Calculated properties

## a-InGaZnO₄, Ga atom (bonded to 4 O; 3.30 Å from the defect) at an O vacancy (charge 0; the missing O was bonded to 3 In and 1 Ga; nearest metals In at 1.8 Å, In at 2.0 Å, In at 2.2 Å, Ga at 2.4 Å and Ga at 3.3 Å)
DFT (r2SCAN) results
remark: not checked against measurements; a learned potential made the glass; with the core hole its sign may differ
ΔE_B(Ga 1s, initial state) with respect to the pristine-film Ga average: -0.16 eV
ΔE_B(Ga 1s, initial state) with respect to the same site in the defect-free cell: 0.06 eV

## quartz (silica) in P3₂21, vacancy–C defect pair (v_{Si}–C_{Si}), charge -3, spin 1/2, about C1 symmetry, nucleus: O with 2 Si at 1.60 to 1.62 Å, part of the defect, 3.67 Å from the atom with the most spin
DD-PBE0 on HSE06 geometries results
remark: HSE06, which gave the structure, may spread the hole too far
¹⁷O isotropic hyperfine coupling constant: 0.09 MHz
anisotropic part b of the ¹⁷O hyperfine interaction (A∥ = a_iso + 2b): -0.17 MHz
e²qQ/h for ¹⁷O: -5.84 MHz
integrated spin magnetization in the atom's Voronoi volume: -0.001 electrons